Calculated properties

formula	space group	case	theory	remark	result
monoclinic HfZrS2Se2	No. 8	sheet, 2L	rev-vdW-DF2	doubtful	CBM depth below vacuum 5.39 eV
In2Ga2N3As	Cm	neutral In vacancy (next to 2 N), 32-atom cell, from the pure elements	r²SCAN+SOC	doubtful: it includes the strain energy of another functional's geometry	E_form 0.64 eV